Task: estimate the GGA-PBEsol result for AlBN₂ [P3m1].
Answer: harmonic mean of the directional hole effective masses 0.836 mₑ

Q: What does DFT-LDA give for Ge₃Sn₂SiN₈ [Pm]?
A: The harmonic mean of the directional hole effective masses is 1.664 mₑ.

Q: What does r²SCAN give for Nb₂Ca₄O₉ [P6₃/m]?
A: The harmonic mean of the directional hole effective masses is 2.465 mₑ.

Task: estimate the rev-vdW-DF2 result for GaInS₃ [Cmc2₁] ((010) in-plane biaxial strain of -2.4%).
Answer: harmonic mean of the directional hole effective masses 0.803 mₑ, strain energy per atom 10.77 meV per atom and mean in-plane stress σ∥ (positive = tensile) -3.157 GPa

Q: What does r2SCAN+D3(BJ)-ATM give for ZnSrGe₂O₆ [R-3]?
A: The harmonic mean of the directional hole effective masses is 2.238 mₑ.

Q: What does r²SCAN give for Al₇P₅Sb₂ [R3m]?
A: The harmonic mean of the directional hole effective masses is 0.283 mₑ.

Q: What does DFT-LDA give for AgScSeTe [R3m] (remark: doubtful: the gap is so narrow that the bands may be inverted)?
A: The harmonic mean of the directional hole effective masses is 0.183 mₑ.

Q: What does DFT-LDA give for CHI₃ [P6₃] (at p = 3 GPa)?
A: The harmonic mean of the directional hole effective masses is 0.476 mₑ.

Task: estimate the r²SCAN result for Pb₃S₂Br₂ [C2/m].
Answer: harmonic mean of the directional hole effective masses 0.396 mₑ

Q: What does r²SCAN give for BaSrRhH5 [Imm2] (+1.2% uniaxial strain along [100])?
A: The harmonic mean of the directional hole effective masses is 1.754 mₑ, the strain energy per atom is 0.232 meV per atom and the uniaxial stress (tension positive) is 0.552 GPa.

Q: What does mBJ give for TlLaS₂ [R-3m]?
A: The harmonic mean of the directional hole effective masses is 0.520 mₑ.

Task: estimate the rev-vdW-DF2 result for MoW₂S₄Te₂ [Cm] (uniaxial strain ε = +1% along [010]).
Answer: harmonic mean of the directional hole effective masses 0.876 mₑ, strain energy per atom 1.055 meV per atom and uniaxial stress (tension positive) 1.729 GPa

Q: What does mBJ give for WMoTl₂SrO₈ [R3m]?
A: The harmonic mean of the directional hole effective masses is 1.488 mₑ.

Task: estimate the HSE12s result for NiMnTe₂O₈ [P-3m1] (remark: doubtful: the run may have ended in a false, metastable or unconverged electronic or spin state).
Answer: harmonic mean of the directional hole effective masses 0.689 mₑ and maximum spin magnetic moment on a single atom 2.939 μ_B

Task: estimate the GGA-PBEsol result for AgLi₃I₄ [Pc].
Answer: harmonic mean of the directional hole effective masses 0.870 mₑ, highest Gamma-point phonon wavenumber of the calculated cell 324.8 cm^-1 and energy difference ΔE with respect to the I-42m ordered configuration -0.118 meV per atom

Task: estimate the GGA-PBEsol result for CuSrSeF [P4/nmm] ((001) in-plane biaxial strain of -0.75%) (remark: doubtful).
Answer: harmonic mean of the directional hole effective masses 0.600 mₑ

Task: estimate the GGA-PBEsol result for 27H-SiC ((0001) in-plane biaxial strain of +1%).
Answer: harmonic mean of the directional hole effective masses 0.621 mₑ, strain energy per atom 3.764 meV per atom and mean in-plane stress σ∥ (positive = tensile) 5.726 GPa
In experiments on unstrained SiC (α, P63mc), the hole mass is 1 m_e (weighted average).

Q: What does rev-vdW-DF2 give for Tl₂O [R-3m] (uniaxial strain ε = +0.75% along [11-20])?
A: The harmonic mean of the directional hole effective masses is 0.171 mₑ, the strain energy per atom is 0.113 meV per atom and the uniaxial stress (tension positive) is 0.285 GPa.

Q: What does DFT-LDA give for NbCs₂O₃F [I4mm]?
A: The harmonic mean of the directional hole effective masses is 1.587 mₑ.

Q: What does rev-vdW-DF2 give for PSF₃ [Pmn2₁]?
A: The harmonic mean of the directional hole effective masses is 2.164 mₑ.

Task: estimate the GGA-PBEsol result for boron subarsenide (B₆As) (remark: doubtful).
Answer: harmonic mean of the directional hole effective masses 0.753 mₑ

Task: estimate the MGGAC result for Ga₄B₄As₆BiSb [Pm].
Answer: harmonic mean of the directional hole effective masses 0.196 mₑ

Task: estimate the GGA-PBEsol result for Bi₂TeO₆ [Cmce] (at p = 6 GPa).
Answer: harmonic mean of the directional hole effective masses 3.669 mₑ and median ħω of optical transitions 6.691 eV

Task: estimate the PBEsol+D3 result for Al₆Se₅S [P3m1] ((0001) in-plane biaxial strain of +1.5%).
Answer: harmonic mean of the directional hole effective masses 0.543 mₑ

Task: estimate the HLE17 result for rhombohedral S [R-3] (at 0.5 GPa) (remark: doubtful).
Answer: harmonic mean of the directional hole effective masses 3.502 mₑ

Task: estimate the MGGAC result for Al₂GaAs₃ [P3m1] ((0001) in-plane biaxial strain of +1.2%).
Answer: harmonic mean of the directional hole effective masses 0.304 mₑ

Task: estimate the r2SCAN+D3(BJ) result for YOI [R-3m] ((0001) in-plane biaxial strain of +1.2%).
Answer: harmonic mean of the directional hole effective masses 0.769 mₑ, strain energy per atom 2.745 meV per atom and mean in-plane stress σ∥ (positive = tensile) 1.627 GPa

Q: What does LDA+U give for Pb₂ZrCaO₆ [P4mm] (remark: doubtful)?
A: The harmonic mean of the directional hole effective masses is 1.260 mₑ.

Task: estimate the r2SCAN+D3(BJ) result for Al₃Ga₂InAs₆ [P3m1].
Answer: harmonic mean of the directional hole effective masses 0.269 mₑ

Q: What does optPBE-vdW give for InSe [C2/m] ((100) in-plane biaxial strain of -1.5%)?
A: The harmonic mean of the directional hole effective masses is 0.295 mₑ, the strain energy per atom is 1.875 meV per atom and the mean in-plane stress σ∥ (positive = tensile) is -0.688 GPa.
In experiments on unstrained InSe (γ, R3m), the hole mass is 0.17 m_e (along c, photoluminescence).

Task: estimate the r²SCAN result for ScInTa2O8 [P2] (remark: doubtful).
Answer: harmonic mean of the directional hole effective masses 2.707 mₑ

Q: What does r2SCAN+D3(BJ) give for CH₂Br₂ [C2/c] (remark: doubtful)?
A: The harmonic mean of the directional hole effective masses is 3.428 mₑ.